Simulation summary

## CoFe3Si4 [R3], (01-12)-oriented surface, half a plane of Si termination above FeSi and Co
r2SCAN results
E_vac − EF: 4.68 eV